1. MnBe2P2 (Pnnm): DFT-HSE06 calculated band gap 0.6 eV
2. tellurium-I: r²SCAN+rVV10 net moment 0.0 μB/atom
3. NiCu$_4$Zn (P$\bar{6}$): DFT-r2SCAN shear modulus 56 GPa, Young's modulus 151 GPa
4. SnTe (Pnma): DFT-r2SCAN density 6.07 g/cm³, energy above competing phases 10 meV/atom, cohesive energy 3.02 eV/atom; vs lab value: SnTe (Fm-3m): density = 6.48 g/cm³, cohesive energy = 568 kJ/mol (heats of formation)
5. Ti$_5$S$_6$ (P$\bar{3}$m1): r²SCAN+rVV10 (remark: the magnetic order is undecided) largest atomic moment 0.54 μB, magnetisation 0.00 T, size of the spin polarisation at Fermi level 0.00 %, lead of parallel spins over the best other order -4 meV per magnetic atom
6. Ag$_2$HgSnSe$_2$S$_2$ (C2): r²SCAN+rVV10 energy of formation -0.3 eV/atom
7. vanadium antimonate (VSbO$_4$) (C2/c): DFT-HSE06 calculated band gap 3.0 eV
8. cubic ZnIn2S4 (Fd-3m), face: (1 1 1): r²SCAN+rVV10 mean surface energy of the equilibrium shape 0.67 J/m², flatness of the equilibrium shape 1, elongation of the equilibrium shape 1, sphericity of the equilibrium shape 0.98, formation energy of a 5 nm particle -0.729 eV per atom, share of the equilibrium shape on {111} 0.0 %
9. La$_6$TcO$_{12}$ (R$\bar{3}$): DFT-r2SCAN density 6.15 g/cm³, cohesive energy 6.64 eV/atom
10. Tl$_3$SbTe$_3$ (P2$_1$3): DD-r²SCANH with spin-orbit coupling calculated band gap 0.9 eV
11. rhombohedral CsSc2ZrSbTe3 (#160): DFT-r2SCAN density 5.51 g/cm³, energy above competing phases 61 meV/atom, cohesive energy 4.23 eV/atom, states at Fermi level 0.13 per eV per atom
12. MgCr$_2$Pt$_9$ (P4/mmm): DFT-r2SCAN density 17.50 g/cm³, energy above competing phases -2 meV/atom, cohesive energy 5.42 eV/atom, states at Fermi level 1.16 per eV per atom